Within DFT-HSE06, the (11-20) surface of MgLaPdAg in R3m (7.0 Å film) (remark: doubtful: it includes the strain energy of another functional's geometry) is found to have a γ$_{surf}$ of 0.88 J m⁻².

Within DFT (LDA), a 2D form of rhombohedral ZrBrCl in R3m (1 layer) is found to have an effective mass of electrons of 0.85 m0.

Within WC, the (110) surface of MnAu2Ga in Fm-3m (6.7 Å film) is found to have an electronic density of states near the Fermi level (within about 0.2 eV) of 0.447 states/eV per atom, a spin polarization near the Fermi level of -18.38 % and a maximum local spin moment of 4.287 μ_B.

Within HSE06+D3(BJ), S substituting for Te (site 1 of 2) in TiTe2 in P63mc (1 in 16) is found to have an electronic density of states near the Fermi level (within about 0.4 eV) of 0.286 states/eV per atom.

Within DFT-HSE06, rhodium on the tantalum site (site 1 of 2) in triclinic bismuth tantalate in P-1 (1 in 4) (remark: doubtful: it includes the strain energy of another functional's geometry) is found to have an energy of substitution of 9.53 eV.

Within PET-MAD-S 1.6 (machine-learned potential), Sn3CuAg2 in R-3c is found to have a V/N of 21.7 Å³ per atom.

orthorhombic MoNbSiGe$_{3}$ in Amm2 was studied in DFT-PBEsol, where its electronic density of states near the Fermi level (within about 0.4 eV) equals 0.319 states/eV per atom.

A neutral arsenic-on-phosphorus antisite defect (site 3 of 4) in rhombohedral Ga$_{3}$InP$_{2}$As$_{2}$ in R3m (48-atom cell, from the pure elements) was studied in DFT-r2SCAN, where its defect formation enthalpy ΔH$_{f}$ equals 0.04 eV.

Indium on the thallium site in trigonal TlPdYb in P31m (1 in 9) was studied in DFT (LDA) (remark: doubtful: it includes the strain energy of another functional's geometry), where its energy of substitution equals -0.32 eV.

Within MACE-MPA-0 (machine-learned potential), tetragonal ZnBaS$_{2}$ in P4$_{2}$/m is found to have a V/N of 33.3 Å³ per atom.

orthorhombic MgCa$_{2}$AsSb in Cmc2$_{1}$ was studied in r2SCAN+D3(BJ), where its V/N equals 27.3 Å³ per atom.

A (001) slab of orthorhombic GaIrY in Pnma (3.8 Å film) was studied in DFT-r2SCAN (remark: doubtful), where its electronic density of states near the Fermi level (within about 0.2 eV) equals 0.486 states/eV per atom.

Within DFT-HSE06, cubic BiZr in P2$_{1}$3 is found to have an electronic density of states near the Fermi level (within about 0.4 eV) of 0.395 states/eV per atom.

Within HSE12s, a (10-10) slab of hexagonal Zr$_{7}$Hf$_{2}$ in P-62m (7.5 Å film) is found to have a workfunction of 4.13 eV.

Within rVV10, a neutral tin vacancy (site 2 of 2) in trigonal Sn$_{4}$ZrSe$_{10}$ in P-3m1 (45-atom cell, from the pure elements) is found to have a defect formation enthalpy ΔH$_{f}$ of 3.64 eV.

Within DFT-PBEsol, a (100) surface slab of ZnHfMg (about 8 Å thick, with Cd for the outermost Mg) is found to have a workfunction of 3.76 eV.

Copper on the gallium site in rhombohedral AlGaBa$_{2}$ in R3m (1 in 7) was studied in DFT-r2SCAN, where its a-axis lattice constant equals 4.499 Å, its c-axis length equals 27.75 Å, its average distance from the impurity site to the 3 nearest atoms equals 2.558 Å and its ΔV/V (per-atom volumes) equals -0.301 %.

Within BEEF-vdW, germanium on the bismuth site (14-fold site) in tetragonal Bi$_{4}$Sr$_{8}$OF$_{2}$ in I4/mmm (1 in 8) (remark: doubtful: the moment doesn't fit the electron count, so bands are partly filled on this k-mesh) is found to have a calculated largest E$_{g}$ near the Fermi energy of 0.624 eV and a calculated E$_{LUMO}$ − E$_{HOMO}$ of 0.000 eV.

BaO6Br2 in C2/c was studied in HSEsol, where its calculated lowest direct bandgap equals 5.958 eV.

Within TASK, a (010) slab of orthorhombic Cd$_{2}$BeSeTe$_{2}$ in Imm2 (6.4 Å film) is found to have a CBM depth below vacuum of 3.06 eV.

Within DFT-r2SCAN, a (100) slab of orthorhombic GaIn$_{2}$Te$_{2}$Se in Imm2 (6.3 Å film) is found to have an avg. NN distance r$_{NN}$ of 2.830 Å, a film thickness measured between the outermost atomic centers of 5.111 Å and a minimum interatomic distance of 2.464 Å.

Within DFT (LDA), cadmium on the aluminum site in cubic AlAgBaH$_{6}$ in F-43m (1 in 4) (remark: doubtful: it includes the strain energy of another functional's geometry) is found to have an energy of substitution of 1.11 eV.

Zr substituting for Au in Nb3Au in Pm-3n (12.5% Zr) was studied in DFT-r2SCAN, where its electronic density of states near the Fermi level (within about 0.4 eV) equals 1.083 states/eV per atom.

A neutral Fe vacancy (next to 6 Fe and 2 Rh) in Fe7Rh in Im-3m (32-atom cell, Rh-rich) was studied in DFT-PBEsol, where its defect formation enthalpy ΔH$_{f}$ equals 2.24 eV.

tetragonal VTaP$_{2}$O$_{10}$ in P4mm was studied in vdW-DF3-opt2, where its V/N equals 11.7 Å³ per atom.

tetragonal Cs$_{2}$TeCl$_{4}$I$_{2}$ in I4/mmm was studied in optPBE-vdW, where its harmonic average of the effective mass of holes over crystal directions equals 1.792 m0.

Within optPBE-vdW, a (11-20) slab of trigonal Ni$_{2}$SrF$_{6}$ in P-31m (10.4 Å film) is found to have a CBM depth below vacuum of 5.26 eV.

Within HISS, the (110) surface of CaY2Ru in P4/mmm (7.2 Å film) is found to have an electronic density of states near the Fermi level (within about 0.2 eV) of 0.873 states/eV per atom.

Within DFT-HSE06, a (001) surface slab of Ni$_{2}$PtCo$_{3}$ (about 10 Å thick) (remark: doubtful: the run may have ended in a false, metastable or unconverged electronic or spin state) is found to have a magnetic moment per atom of 1.34 μB per atom.

Pb6Se5Te in C2/m was studied in TASK, where its calculated largest E$_{g}$ near the Fermi energy equals 1.438 eV and its calculated E$_{LUMO}$ − E$_{HOMO}$ equals 1.438 eV.

Within DFT (LDA), the neutral niobium self-interstitial in trigonal IrWNbO$_{9}$ in P3 (36-atom cell, from the pure elements) (remark: doubtful: it includes the strain energy of another functional's geometry) is found to have a defect formation enthalpy ΔH$_{f}$ of -8.22 eV.

A neutral bromine vacancy (10-fold site) in rhombohedral SrRaBr$_{4}$ in R-3m (24-atom cell) was studied in DFT-PBEsol (remark: doubtful: the moment doesn't fit the electron count, so bands are partly filled on this k-mesh), where its M$_{tot}$ per cell equals 0.749 μ_B and its maximum local spin moment equals 0.030 μ_B.